Calculated properties

According to r2SCAN+rVV10, Bi substituting for Te (next to 1 Ag, 1 Cu and 2 In) in Ag3CuIn4Te8 (space group P-4) (1 in 16) has a ΔE_sub of 1.3 eV.
At the rev-vdW-DF2 level, Al3InBr12 (space group C2) shows a CBM effective mass of 0.71 m₀.
According to r2SCAN+SOC, Au5Ga2SnPb (space group Cm) (remark: doubtful: it includes the strain energy of another functional's geometry) has an E_form of -0.1 eV per atom.
At the mBJ level, P substituting for O (site 1 of 3) in Mg5ZnO6 (space group P-4m2) (1 in 12) shows a cell spin magnetic moment of 1 μ_B and a largest atomic spin magnetic moment of 0.371 μ_B.